{"formula": "C5H8ClNO3", "sg": "P212121", "xc": "r2SCAN+rVV10", "NN H–N separation [Å]": 1.02, "NN H–O separation [Å]": 1.02, "NN C–H separation [Å]": 1.09, "NN C–O separation [Å]": 1.22, "NN C–Cl separation [Å]": 1.82}
{"formula": "Na3Ce2NpTe6", "sg": "C2/m, monoclinic", "xc": "r2SCAN+rVV10", "average volume per atom [Å³ per atom]": 33.2}
{"formula": "TiV4Mo3", "sg": "P4/mmm", "xc": "r²SCAN", "shear modulus [GPa]": 44.0, "Young's modulus [GPa]": 122, "Poisson's ratio": 0.39, "density ρ [g/cm^3]": 7.71, "bulk modulus [GPa]": 188, "universal anisotropy": 2.4}
{"formula": "BaAu2Br8", "sg": "I422", "xc": "HSE", "calculated direct gap Eg^dir [eV]": 1.77, "calculated Eg^SOC [eV]": 1.60, "calculated minimum vertical band gap in the presence of SOC [eV]": 1.77}
{"formula": "Ba2Sr6Ag", "sg": "Fm-3m, cubic", "xc": "r²SCAN", "Ba-site Vzz [×10²¹ V/m²]": 0.00, "Ag-site Vzz [×10²¹ V/m²]": 0.00}
{"formula": "YCr4Al8", "sg": "I4/mmm, tetragonal", "xc": "r²SCAN", "remark": "metallic, and in good metals electrons carry most of the heat", "bulk modulus divided by modulus of rigidity": 1.13, "longitudinal wave velocity [km s⁻¹]": 7.25, "transverse sound velocity [km s⁻¹]": 4.62, "mean sound velocity vm [km s⁻¹]": 5.08, "Debye temperature (ΘD) [K]": 597, "minimum lattice thermal conductivity [W m-1 K-1]": 1.4}
{"formula": "Ba2MgCu3Sn4", "sg": "P-4m2", "xc": "r²SCAN", "L* value": 70, "CIE 1976 a* coordinate": 4, "b*": -3, "C* (CIELAB color)": 5}
{"formula": "Cs2AgCuBr4", "sg": "Fddd", "xc": "r2SCAN+rVV10", "4p-projected electron count per Br site in the occupied bands": 5.6, "occupied Br 4p band center relative to the valence band maximum [eV]": -3.01}
{"formula": "Rh4Zn2SnSi", "sg": "P4/mmm, tetragonal", "xc": "r²SCAN", "plasma frequency ωp [eV]": 5.16, "rms Fermi velocity ⟨v_F²⟩^(1/2) [×10⁵ m/s]": 7.03, "ρ·λ [×10⁻¹⁶ Ω m²]": 13.8, "lowest plasma frequency ωp [eV]": 4.81, "largest principal plasma frequency [eV]": 5.80, "resistivity × MFP along the best axis [×10⁻¹⁶ Ω m²]": 10.3}
{"formula": "Sr2PuO5", "sg": "C2/c", "xc": "r²SCAN", "E above hull [meV per atom]": 0.0, "cohesive energy (E_coh) [eV per atom]": 5.70, "density ρ [g/cm^3]": 6.49, "formation energy with SOC [eV per atom]": -3.137}
{"formula": "Co2NiSi", "sg": "I-4m2, tetragonal", "xc": "r²SCAN", "L* value": 83, "CIE 1976 a* coordinate": -2, "b*": 3, "C* (CIELAB color)": 4}
{"formula": "Mn2Ge3O8", "sg": "C2/m, monoclinic", "xc": "r2SCAN+U", "average QTAIM charge of Mn [e]": 1.58, "average QTAIM charge of Ge [e]": 2.51, "average QTAIM charge of O [e]": -1.34}